Calculated properties

AcI₃ (P6₃/m, hexagonal)
functional: r²SCAN+rVV10
electron occupation of the 6d subshell per actinium atom: 1.8
electron occupation of the 5f subshell per actinium atom: 0.5
band center ε_5f − E_VBM of occupied Ac states: -2.73 eV
electron occupation of the 5p subshell per iodine atom: 5.2
band center ε_5p − E_VBM of occupied I states: -1.53 eV

Nb2CoRu5B2 (P4/mbm)
functional: r2SCAN
electron occupation of the 2p subshell per boron atom: 2.5
centre of gravity of the occupied B 2p states with respect to the Fermi energy: -4.57 eV